Simulation summary

Calculations on H_i point defect near the interface of a-HfO2 on a-InGa3Zn2O8 (4.9 Å into the amorphous InGa3Zn2O8 from interface 1, bonded to 1 O at charge +1, bonded to 1 Ga + 1 Zn at charge -1) with r2SCAN meta-GGA (remark: one site in one model; one charge is only metastable; a charge may be bound only by the small cell; its depth differs with its charge; the same calculation in HSE06 missed its lab check) yield a (+1/0) charge transition level above the a-InGa3Zn2O8 VBM of 4.81 eV.
Calculations on missing O atom near the interface of amorphous Al2O3 with amorphous InGa3Zn2O8 (2.6 Å into the amorphous InGa3Zn2O8 from interface 1) with HSE06 hybrid DFT (remark: one site in one model; one charge is only metastable; the glass itself may hold the carrier; includes a wider rearrangement of the stack; a lower structure may be missing; this method missed its lab check) yield a (+2/+1) charge transition level above the a-InGa3Zn2O8 VBM of 3.22 eV.